## the reaction AlCl* → Al* + Cl* on Mo(111)
harmonic transition-state theory on r2SCAN+rVV10//rev-vdW-DF2 results
remark: the same calculation in rev-vdW-DF2 missed its lab check on barriers
base-10 logarithm of the forward reaction rate constant in s⁻¹ at 200 °C: 10.9
base-10 logarithm of the forward reaction rate constant in s⁻¹ at 300 °C: 11.2
base-10 logarithm of the forward reaction rate constant in s⁻¹ at 400 °C: 11.4
log10 of the reverse rate constant in s⁻¹ at 300 °C, per site at unit coverages: 6.9
log₁₀ of the surface reaction probability per collision from the gas phase at 300 °C: 0.0

## the reaction Ru(hfac)(CO)* → Ru(CO)* + hfac* on Ru(0001), hfac: hexafluoroacetylacetonate
harmonic transition-state theory on r2SCAN+rVV10//rev-vdW-DF2 results
remark: the same calculation in rev-vdW-DF2 missed its lab check on barriers; the saddle has no imaginary mode on a rigid slab
base-10 logarithm of the forward reaction rate constant in s⁻¹ at 200 °C: 5.4
base-10 logarithm of the forward reaction rate constant in s⁻¹ at 300 °C: 6.7
base-10 logarithm of the forward reaction rate constant in s⁻¹ at 400 °C: 7.6
log10 of the reverse rate constant in s⁻¹ at 300 °C, per site at unit coverages: 7.6